DFT results

GGA-PBEsol run on Zn6SnGe (Pmm2), using the Cu6SnGe cell parameters finished: mean nearest-neighbour distance = 2.534 Å, mean Zn-site bond distance (CN = 12) = 2.640 Å
GFN1-xTB (tight binding) run on Ga2Al2AsP3 (Fmm2), +2% uniaxial strain along [010], other dimensions held finished: E(ε) − E(0) = 3.016 meV atom⁻¹, applied uniaxial stress (σ > 0 for tension) = 2.196 GPa
GGA-PBEsol run on In3GaO6 (R-3), R-3 order with 12% unlike pairs finished: crystal density = 7.055 g/cm^3, mean nearest-neighbour distance = 2.056 Å, a-axis lattice constant = 5.380 Å, unit-cell edge length c = 28.74 Å
GGA-PBE run on CoFe (Pm-3m) (remark: doubtful) finished: magnetization M = 0.05 μ_B/atom; vs expt.: saturation moment per atom 2.4 μB (nearly complete atomic order)
PBE+U run on Cd3CoC4O12 (R-3) finished: formation enthalpy = -1.74 eV/atom
revPBE+D3(BJ) run on AlBN2 (P-3m1) (remark: doubtful: it relaxed to a cell whose proportions differ from the given one's by over 8%) finished: calculated Eg = 1.69 eV
PBE+D3 run on Cs2PbF6 (Fm-3m) (remark: doubtful) finished: directionally averaged hole effective mass (harmonic mean) = 7.569 m₀
PW91 run on WMoSe4, free-standing 2D crystal, both in-plane lattice constants changed by +1% finished: E_vac − E_VBM = 5.31 eV
r²SCAN run on WSeTe, free-standing 2D crystal, both in-plane lattice constants changed by +2.4% (remark: doubtful) finished: E_vac − E_VBM = 5.51 eV
PBE+D3(BJ) run on CdI2-type PtSe2, (0001) in-plane biaxial strain of +1.2% finished: a-axis lattice constant = 3.817 Å, unit-cell edge length c = 4.729 Å, crystal density = 9.825 g/cm^3, mean nearest-neighbour distance = 2.537 Å, shortest Pt–neighbor distance in the first coordination shell = 2.537 Å, longest Pt bond length in the first coordination shell = 2.537 Å; vs expt.: unstrained PtSe2 (Cd(OH)2 type, P-3m1): a = 3.728, c = 5.081 Å (293 K, X-ray powder diffraction); unstrained PtSe2 (P-3m1): density 9.53 g/cm³
GGA-PBEsol run on Fe7Co (Im-3m), -3% uniaxial strain along [110] finished: calculated Eg = 0.00 eV
LDA run on Sn2SSe (Amm2) finished: directionally averaged hole effective mass (harmonic mean) = 0.090 m₀
GGA-PBEsol run on MnNiB2P2 (Pm), (010) in-plane biaxial strain of +1.2% finished: longest P bond length in the first coordination shell = 2.426 Å, lattice strain Δd/d0 of the (010) planes = -1.130 %
MACE-MPA-0 (machine-learned potential) run on ScGa2AlO6 (R3) finished: lowest zone-centre optic mode frequency (negative when imaginary) = 161.2 1/cm
PET-OMat-S (machine-learned potential) run on InSb-I finished: estimated Vickers hardness (empirical correlation) = 2.471 GPa, vL (polycrystal) = 3.320 km/s, S-wave velocity of the polycrystalline material = 1.744 km/s, θD from the mean sound velocity = 175.0 K; vs expt.: Vickers hardness 2.2 GPa (sphalerite, 50 g load), longitudinal speed of sound 3.7 km/s, transverse speed of sound 1.91 km/s (293 K), Debye temperature 208 K (from elastic constants)
MACE-MPA-0 (machine-learned potential) run on Zr3O (P6322), uniaxially strained by -1.5% along [11-20], zero transverse strain finished: E(ε) − E(0) = 2.978 meV atom⁻¹, applied uniaxial stress (σ > 0 for tension) = -3.483 GPa